* CuRhRuZr<sub>6</sub> (I4cm, no. 108): DFT-PBE net magnetic moment μ 0.00 μB/atom
* CaCN2 (Pnnm): AFQMC on cohesion (against r2SCAN) AFQMC correction to the cohesive energy -0.12 eV/atom